{"formula": "Hf2TeSe6", "sg": "P-31m", "xc": "BEEF-vdW", "me* [m_0]": 1.03}
{"formula": "ordered Mg0.5Hg0.5SiAs2", "sg": "Aem2", "xc": "PET-OMAD-S (machine-learned potential)", "V/N [A^3/atom]": 23.7}